First-principles data

Crystal	Symmetry	Case	Functional	Remark	Directional harmonic mean hole mass ⟨1/m_h*⟩⁻¹ [m_0]	Strain energy [meV/atom]	Uniaxial normal stress (compression negative) [GPa]
WMoS4	R3m	+3% uniaxial strain along [1-100], other dimensions held	GFN1-xTB (tight binding)	doubtful: it relaxed to a cell whose proportions differ from the given one's by over 8%	0.641	7.985	4.837